First-principles data

Au5Cr [Cmmm], neutral O interstitial, 24 atoms per supercell | GGA-PBEsol | density of states within about 0.4 eV of the Fermi energy: 0.451 states/eV per atom | near-EF spin polarization: -4.09 % | total magnetization of the cell: 1.578 μB | maximum atom-resolved spin moment: 3.646 μB